{"formula": "SnGe13", "sg": "Cm", "xc": "SevenNet-l3i5 (machine-learned potential)", "wavenumber of the lowest-lying optical phonon at the Brillouin zone centre (negative if imaginary) [1/cm]": 52.33}
{"formula": "hcp copper", "case": "biaxial ε_∥ = +2%, (11-20) plane", "xc": "GFN1-xTB (tight binding)", "wavenumber of the lowest-lying optical phonon at the Brillouin zone centre (negative if imaginary) [1/cm]": 54.16}
{"formula": "2H-copper scandium oxide", "sg": "No. 194", "xc": "DFT-PBE", "wavenumber of the lowest-lying optical phonon at the Brillouin zone centre (negative if imaginary) [1/cm]": 52.63}
{"formula": "rhombohedral ordered Hf0.5Zr0.5", "sg": "No. 166", "xc": "DFT-PBE", "wavenumber of the lowest-lying optical phonon at the Brillouin zone centre (negative if imaginary) [1/cm]": 64.09}